Calculated properties

BiFeO3 (space group P63cm), (21-30) surface
functional: r2SCAN+rVV10
remark: perhaps lowered by a distortion
γ$_{surf}$: 0.56 J/m²

intermetallic Fe$_{4}$CoRh$_{3}$(110) surface (space group Im$\bar{3}$m)
functional: r2SCAN
γ$_{surf}$: 2.16 J/m²

vanadium copper gallium nitride V$_{12}$Cu$_{3}$Ga$_{5}$N$_{4}$ (space group R3), (01$\bar{1}$2) facet
functional: r2SCAN
γ$_{surf}$: 2.50 J/m²

intermetallic BaNi$_{9}$(0001) surface (space group P$\bar{3}$)
functional: r2SCAN
γ$_{surf}$: 0.27 J/m²

Fe4CoSiB2 (space group I4/mcm), (213) surface
functional: r2SCAN
γ$_{surf}$: 2.29 J/m²

B$_{4}$C (boron carbide) (space group Cmc2$_{1}$), (111) facet
functional: r2SCAN
remark: may be polar
γ$_{surf}$: 3.61 J/m²

FeSi2P3 (space group Imm2), (010) surface
functional: PBEsol
γ$_{surf}$: 0.66 J/m²

Be$_{2}$La$_{2}$GeAs(10$\bar{1}$4) surface (space group P6$_{3}$mc)
functional: r2SCAN
γ$_{surf}$: 1.11 J/m²